We ran r2SCAN with semicore states on an In atom (bonded to 6 O at 2.10 to 2.27 Å) in amorphous InGaZnO4 (defect-free, quenched sample 8) (remark: such values missed their lab check, which had only other elements; a learned potential made the glass; the sign means little, as η is near 1) and found that its C_Q(¹¹⁵In) is 169 MHz.
We ran HSE06 ΔSCF on r2SCAN+rVV10 geometries on a Si atom (in H2ISi; bonded to 2 H and I, and to O of the surface) of the adsorbed product of the step O-H* + SiH2I2 → O-SiH2I* + HI on non-crystalline SiO2 carrying 4.1 OH per nm² of surface (coverage = 0.69/nm2) (remark: its lab check passed, but had no case like this; one small patch, and a learned potential made the glass; the surface is metastable, as it has a lower form; the product may have lower forms) and found that its Si 2p3/2 binding energy (referenced to the vacuum level of the adsorbate-free surface, calibrated to one measured line) is 108.02 eV and its Si 2p3/2 binding energy shift relative to the substrate peak is -0.89 eV.